First-principles data

Task: estimate the r2SCAN result for the (0001) surface of AlZrPd$_{2}$ (No. 166).
Answer: surface formation energy 1.7 J/m2

Task: estimate the r²SCAN+rVV10 result for the (211) surface of PdSr (No. 221).
Answer: surface formation energy 0.8 J/m2

Task: estimate the r2SCAN result for the (210) surface of LiCoO2 (Fd-3m) (no spin).
Answer: surface formation energy 2.1 J/m2

Task: estimate the r2SCAN result for the (021) surface of Sc$_{8}$CuK$_{7}$Cl$_{16}$F$_{16}$ (No. 42).
Answer: surface formation energy 0.4 J/m2

Q: What does r2SCAN give for the (011) surface of wolframite-type gallium orthotantalate?
A: The surface formation energy is 1.2 J/m2.

Q: What does PBE give for the (211) surface of antiperovskite SnSr$_{3}$O?
A: The surface formation energy is 0.7 J/m2.

Task: estimate the PBE result for the (100) surface of CuBaLiGe (No. 11).
Answer: surface formation energy 0.5 J/m2

Task: estimate the r²SCAN+rVV10 result for the (001) surface of RhBiTe (No. 14).
Answer: surface formation energy 0.8 J/m2

Task: estimate the PBE result for the (001) surface of Co$_{2}$HgS$_{2}$ (No. 139).
Answer: surface formation energy 0.0 J/m2

Q: What does r2SCAN give for the (010) surface of BaLuSnS (Cmcm)?
A: The surface formation energy is 0.3 J/m2.

Q: What does r²SCAN+rVV10 give for the (001) surface of YHSe (P4/nmm)?
A: The surface formation energy is 0.4 J/m2.

Q: What does r2SCAN give for the (001) surface of Tl$_{5}$Pt$_{3}$Rb$_{2}$ (No. 69)?
A: The surface formation energy is 0.1 J/m2.

Q: What does r2SCAN give for the (0001) surface of Rh$_{3}$Ac$_{2}$Li (No. 166) (remark: perhaps lowered by a distortion)?
A: The surface formation energy is 1.0 J/m2.

Task: estimate the PBE result for the (001) surface of OsLu$_{2}$ (No. 139).
Answer: surface formation energy 0.7 J/m2

Task: estimate the r²SCAN+rVV10 result for the (110) surface of tetragonal germanium monoarsenide.
Answer: surface formation energy 0.6 J/m2

Task: estimate the PBE result for the Li2BaLaGe3 (001) surface (Cmcm, no. 63) (remark: perhaps lowered by a distortion).
Answer: surface formation energy 0.7 J/m2